DFT results

r2SCAN gives La2IrRhP2O2 (P-4m2) a lattice constant a of 4.016 Å and a lattice constant c of 8.631 Å.

HSEsol gives orthorhombic Sn2SSe3 (No. 31) a calculated smallest direct gap of 1.381 eV and a hole mass (harmonic mean over directions) of 0.458 m_e.

r2SCAN predicts that a neutral W-on-Rh antisite (W_{Rh}) (site 2 of 2) in orthorhombic Rh2MoW (No. 25) (32-site supercell, all Δμ = 0 relative to the elemental phases) has a defect formation energy of 1.72 eV.

PBEsol predicts that a film, in (110) orientation, of In4ZnCa5 (t ≈ 8 Å, outermost In atoms replaced with Cd) (remark: doubtful) has a density of states within about 0.2 eV of the Fermi level of 0.721 states/eV per atom.

LDA gives Y3PdZn2 (P4/mmm) a density of states within about 0.2 eV of the Fermi level of 0.709 states/eV per atom.

PBEsol predicts that AlSiP3 (Pnma) has a calculated band gap of 0.16 eV.

PBEsol predicts that a (10-10)-oriented surface of hexagonal Cu2CaGe (No. 194) (slab thickness = 3.6 Å) has a surface energy of 1.38 J/m².

SCAN gives a nanosheet of orthorhombic GaAuTe2 (No. 72) (thickness 1 layer) an electron affinity of 4.14 eV.

r2SCAN gives substitutional Ga on the Sn site (Ga_{Sn}) (site 3 of 3) in monoclinic Sn4S4Se3Te (No. 8) (1 of 8 replaced) a lattice constant a of 12.82 Å, a lattice constant b of 7.649 Å, a lattice constant c of 7.540 Å, a mean distance from the doped site to its 6 nearest neighbours of 2.566 Å and a change in volume per atom of -2.434 %.

PBEsol+DMFT gives a neutral Mn-on-Ga antisite in MnRuNiGa (F-43m) (32-atom cell) a largest lasting moment of a d shell in the paramagnet of 3.629 μB and a largest instantaneous moment of a d shell of 3.791 μB.

SOGGA gives Sc3RhGa3Si2 (P31m) a density of states within about 0.4 eV of the Fermi level of 0.343 states/eV per atom.

r2SCAN+SOC predicts that neutral interstitial H (H_{i}) in orthorhombic Ti3NTe (No. 63) (30-atom simulation cell) has a density of states within about 0.4 eV of the Fermi level of 0.649 states/eV per atom.

r2SCAN predicts that a (100)-oriented surface of orthorhombic PdKH (No. 63) (slab thickness = 13.6 Å) has an electron affinity of 2.43 eV.

HSE06 gives substitutional Si on the In site (Si_{In}) (site 2 of 2) in trigonal InKBr3 (No. 147) (1 of 8 replaced) a calculated widest gap near the Fermi level of 2.025 eV, a calculated gap between filled and empty levels of 0.741 eV, a net spin moment of the cell of 1 μB and a largest spin moment on one atom of 0.256 μB.

vdW-DF2 predicts that a (11-20)-oriented surface of rhombohedral B4PAsSb2 (No. 160) (slab thickness = 8.7 Å) has an electron affinity of 4.84 eV.

PBEsol gives tetragonal Cu6Ag2Rh3Ni (No. 107) an energy of formation of 0.13 eV per atom.

r2SCAN+rVV10 predicts that orthorhombic GaNi2Ge2 (No. 59) has a density of states within about 0.2 eV of the Fermi level of 0.303 states/eV per atom.

PBEsol predicts that substitutional C on the B site (C_{B}) in tetragonal CoLaBN (No. 129) (1 of 8 replaced) has a density of states within about 0.4 eV of the Fermi level of 0.263 states/eV per atom.

rVV10 gives a nanosheet of rhombohedral Ti3ZrTe8 (No. 166) (thickness 1 layer) (remark: doubtful) a density of states within about 0.2 eV of the Fermi level of 0.368 states/eV per atom.

LDA (VWN) predicts that trigonal Al2Mg2S2Se3 (No. 164) has a hole mass (harmonic mean over directions) of 0.524 m_e.

vdW-DF3-opt1 gives a (010)-oriented surface of monoclinic SrCF (No. 12) (slab thickness = 10.2 Å) an electron affinity of 1.49 eV.

r2SCAN gives a neutral Rh vacancy (site 3 of 3) in RuRh2Ga3 (P-3m1) (36-atom cell) a mean outward shift of the defect site's first shell of neighbours of -0.079 Å and a largest shift of a host atom of 0.088 Å.

AM05 gives Ruddlesden-Popper ZrBa2O4 (No. 139) a calculated widest gap near the Fermi level of 3.039 eV and a calculated gap between filled and empty levels of 3.039 eV.

PBEsol predicts that a (100) film of CsVS3 (about 10 Å thick (on the ordered crystal's own axes), with O for the outermost S) has a largest spin moment on one atom of 0.732 μB.